Calculated properties

Q: What does SCAN give for AlGaInSb₃ (space group Imm2, no. 44) (remark: doubtful: it includes the strain energy of another functional's geometry)?
A: The enthalpy of formation is -0.17 eV/atom.